Simulation summary

rev-vdW-DF2 gives a 6-layer stack of BN in Ab Ca Bc Ca Ab Bc stacking (site order: bottom to top, uppercase = anion) (remark: not checked against measurements; this method probably binds layers somewhat too strongly) an interlayer adhesion energy per interface of 21.42 meV/Å².
r2SCAN+rVV10 gives a bilayer of ZrSSe (S-Zr-Se from the bottom) on SnSe2 sliding from AbC AcB to AbC BaC stacking (sites lettered from the bottom, anions in capitals, strained to a common lattice) (remark: not checked against measurements) an interlayer binding energy per unit area for the AbC BaC stacking of 16.31 meV/Å², a sliding barrier out of AbC BaC stacking of 19.63 meV per unit cell, a sliding barrier per unit area out of AbC BaC stacking of 1.593 meV/Å², a sliding barrier out of AbC AcB stacking of 8.30 meV per unit cell and a maximum lateral shear stress between the layers, starting from AbC BaC stacking of 335 MPa.
optB86b-vdW gives 4L-WSe₂ in the AbA-BcB-CbC-BcB configuration (site order: bottom to top, uppercase = anion) (remark: not checked against measurements; sensitive to the choice of valence shells) an interlayer adhesion energy per interface of 25.20 meV/Å².
rev-vdW-DF2 predicts that a bilayer of WSiGeN4 (N-Ge-N-W-N-Si-N from the bottom) on WSi2N4 sliding from AbBcBbA BcCaCcB to AbBcBbA CaAbAaC stacking (stacking listed bottom to top, anions in uppercase, layers strained to a common in-plane lattice constant) (remark: not checked against measurements; this method probably binds layers somewhat too strongly) has an interlayer binding energy (in AbBcBbA BcCaCcB stacking) of 22.69 meV/Å², a sliding barrier (out of AbBcBbA BcCaCcB stacking) of 14.38 meV per unit cell, a sliding barrier per area (out of AbBcBbA BcCaCcB stacking) of 1.930 meV/Å² and a sliding barrier (out of AbBcBbA CaAbAaC stacking) of 9.58 meV per unit cell.
optB86b-vdW predicts that a parallel bilayer of GaSe-type AlS on GaS sliding from AbbA BccB to AbbA CaaC stacking (sites lettered from the bottom, anions in capitals, strained to a common lattice) (remark: not checked against measurements; this method probably binds layers somewhat too strongly) has an interlayer binding energy (in AbbA CaaC stacking) of 19.40 meV/Å², a sliding barrier (out of AbbA CaaC stacking) of 13.11 meV per unit cell, a sliding barrier per area (out of AbbA CaaC stacking) of 1.184 meV/Å² and a sliding barrier (out of AbbA BccB stacking) of 12.67 meV per unit cell.
optB86b-vdW gives a stack of MoSe2, MoSe2 and WSe2 (bottom to top) in AbA BcB CaC stacking (stacking listed bottom to top, anions in uppercase, layers strained to a common in-plane lattice constant) (remark: not checked against measurements; sensitive to the choice of valence shells) an interlayer adhesion energy per interface of 24.89 meV/Å².
DFT (LDA) predicts that a bilayer of GaSe-type Ga2SeTe (Se-Ga-Ga-Te from the bottom) on GaSe-type Ga2SeTe (Te-Ga-Ga-Se from the bottom) sliding from AbbA BaaB to AbbA CbbC stacking (site order: bottom to top, uppercase = anion) (remark: not checked against measurements; the LDA lacks long-range dispersion) has an interlayer binding energy (in AbbA CbbC stacking) of 10.28 meV/Å².
DFT (LDA) predicts that the interlayer sliding transition AbC AbC → AbC BcA in parallel bilayer CdCl₂ (site order: bottom to top, uppercase = anion) (remark: not checked against measurements; the LDA lacks long-range dispersion) has an interlayer binding energy (in AbC BcA stacking) of 7.08 meV/Å².
optB86b-vdW gives 5-layer MoSe₂ stacked AbA BcB CaC BcB CaC from bottom to top (site order: bottom to top, uppercase = anion) (remark: not checked against measurements; sensitive to the choice of valence shells) an interlayer adhesion energy per interface of 24.98 meV/Å².
rev-vdW-DF2 predicts that a 3-layer stack of MoSi2N4 in AbBcBbA BcCaCcB CbBaBbC stacking (site order: bottom to top, uppercase = anion) (remark: not checked against measurements; this method probably binds layers somewhat too strongly) has an interlayer adhesion energy per interface of 24.17 meV/Å².
DFT (LDA) gives a 6-layer stack of WS2 in AbA CaC AbA BcB CaC AbA stacking (sites lettered from the bottom, anions in capitals) (remark: not checked against measurements; the LDA lacks long-range dispersion) an interlayer adhesion energy per interface of 12.09 meV/Å².
optB86b-vdW predicts that a 5-layer stack of MoS2 in AbA BaB AcA BaB AbA stacking (sites lettered from the bottom, anions in capitals) (remark: not checked against measurements; this method probably binds layers somewhat too strongly) has an interlayer adhesion energy per interface of 25.28 meV/Å².
r2SCAN+rVV10 gives the van der Waals bilayer of monolayer H-WTe₂ on polar monolayer CuInP₂S₆ (√3×√3 on 1×1 cells, rotated by 30°, the polar layer strained to fit, the polar layer's dipole towards H-WTe2, which lies on its side with the Cu) (remark: not checked against measurements) a binding energy between the layers of 20.19 meV/Å², a vertical distance between the nearest atomic planes of adjacent layers of 3.370 Å, an electrostatic potential offset of the upper vacuum from the lower vacuum of 0.619 V and an electron transfer from the polar layer to H-WTe2 of -2.66 ×10¹² cm⁻².
rev-vdW-DF2 predicts that a bilayer of GaSe-type GaInSe2 (Se-Ga-In-Se from the bottom) on GaSe-type GaInSe2 (Se-In-Ga-Se from the bottom) sliding from AbbA BaaB to AbbA CbbC stacking (sites lettered from the bottom, anions in capitals) (remark: not checked against measurements; sensitive to the choice of valence shells) has an interlayer binding energy (in AbbA CbbC stacking) of 15.96 meV/Å², a barrier to interlayer sliding starting from AbbA CbbC stacking of 23.24 meV per unit cell, a sliding barrier per area (out of AbbA CbbC stacking) of 1.761 meV/Å², a sliding barrier out of AbbA BaaB stacking of 13.26 meV per unit cell and a peak interlayer shear stress (out of AbbA CbbC stacking) of 386 MPa.